rev-vdW-DF2 gives the (CH₃)₂NNH₂ adsorbate on Ir(111) precovered with acetylacetonate (acac) at an areal density of 3.1 nm⁻² (1.61 nm² cell, acac: acetylacetonate) (remark: the layer has a lower arrangement that the search missed; the search may have missed a lower arrangement of the layer) a sum of net atomic Bader charges over the adsorbate of 0.01 e, a work-function difference between the surface with and without the adsorbate of -0.08 eV and an upper end of the adsorbate's harmonic vibrational spectrum of 3361 cm⁻¹.